First-principles data

Compound; Symmetry; Case; Theory; Result
cobalt manganese sulfide Co3Mn2S2; R-3m, rhombohedral; -3% biaxial strain in the (0001) plane; PET-OMat-S (machine-learned potential); "energy relative to the unstrained cell 13.71 meV/atom; mean in-plane stress, positive in tension -5.656 GPa"
PbTiO3; R3m; -2% uniaxial strain along [0001]; MACE-MPA-0 (machine-learned potential); "energy relative to the unstrained cell 2.689 meV/atom; uniaxial stress, positive in tension -3.319 GPa"